Computed values

Formula & Symmetry & Case & measured & Theory & Calculated bandgap energy [eV] \\
\hline
Zn2STe & R3m & (11-20) surface, 4.0 Å film & bulk ZnS0.5Te0.5 (alloy): band gap = 2.36 eV & HSE06@PBE & 3.60 \\
triclinic AlInGa4P3As3 & P1, No. 1 & - & - & HSE06@PBE & 1.72 \\
orthorhombic GeSi2O6 & C222, No. 21 & - & - & PBE0 & 7.31 \\
Bi2S3 & - & sheet & - & HSE06 & 1.73 \\
rhombohedral PbSnS2 & R-3m, No. 166 & - & PbSnS2 (Pnma): optical gap = 1.05 eV & HSE06@PBE & 0.00 \\
monoclinic LiSbSe2 & P2_1/m, No. 11 & (010) facet, 8.6 Å film & - & PBE & 0.54 \\
Hf4S4Te3Se & - & 2D form & - & PBEsol & 0.00 \\
monoclinic Ta5MoC6 & C2/m, No. 12 & - & - & r²SCAN & 0.00 \\